Q: What does DFT-HSE06 give for S substituting for Cl in Tl3ClBr2 (C2/m) (1 in 5)?
A: The calculated energy separation between the highest filled and lowest empty states is 0.000 eV.

Q: What does PBEsol+SOC give for Sb substituting for Te in NpAsTe (P4/nmm) (25% Sb)?
A: The electronic density of states near the Fermi level (within about 0.4 eV) is 1.846 states/eV per atom, the total spin moment per cell is 11.97 Bohr magnetons, the maximum atom-resolved spin moment is 3.117 Bohr magnetons and the largest orbital moment magnitude on any atom is 3.389 Bohr magnetons.